DFT results

1. Li2SrAg2 (I4/mmm, tetragonal): r²SCAN density 4.48 g/cm³, energy above competing phases 19 meV/atom, cohesive energy 2.32 eV/atom, states at Fermi level 0.45 per eV per atom
2. Fe6Ga (R-3m): r²SCAN+rVV10 density 8.14 g/cm³, energy above competing phases 5 meV/atom, cohesive energy 4.73 eV/atom, states at Fermi level 0.42 per eV per atom